| Compound | Case | Functional | Remark | Thermochemical onset at 0 K [eV] |
|---|---|---|---|---|
| the gas-phase ion-pair formation e⁻ + Ti(OMe)4(SMe2) → Ti(OMe)3(SMe2)⁺ + OCH3⁻ + e⁻ | - | r²SCAN-D4//ωB97X-D3(BJ) | not checked against measurements | 7.31 |
| gas-phase dissociative ionization e⁻ + BCpMe2 → BMe2⁺ + Cp + 2 e⁻ | - | r²SCAN-D4//ωB97X-D3(BJ) | not checked against measurements | 9.48 |
| gas-phase dissociative ionization e⁻ + HNsBu2 → CH3CH2CH(CH3)NHC(CH3)CH2CH3⁺ + H + 2 e⁻ | parent molecule: di-sec-butylamine | CCSD(T)//ωB97X-D3(BJ) | - | 8.51 |
| the gas-phase dissociative ionization e⁻ + YCl2(NEt2) → YCl(NEt2) + Cl⁺ + 2 e⁻ | - | CCSD(T)//ωB97X-D3(BJ) | not checked against measurements | 18.28 |